DFT results

Within r2SCAN, Th2CH [P3m1] is found to have a ħω_p of 3.01 eV, an RMS Fermi velocity of 4.11 ×10⁵ m/s, a ρ_0λ product of 23.5 ×10⁻¹⁶ Ω m², a minimum plasma frequency of 2.97 eV, a max. plasma freq. of 3.10 eV and an electrical resistivity times electron mean free path (ρ·λ) for transport along the best axis of 21.9 ×10⁻¹⁶ Ω m².